Computed values

Compound & Symmetry & Case & Method & Surface energy of the lowest termination of (001) at the Si-rich limit [J/m²] & Work function of the lowest termination of (001) at the Si-rich limit [eV] \\
\hline
alpha-ThSi2-type LaSi2 & I41/amd & face: (0 0 1), rich: Si & DFT (r2SCAN) & 0.83 & 3.75 \\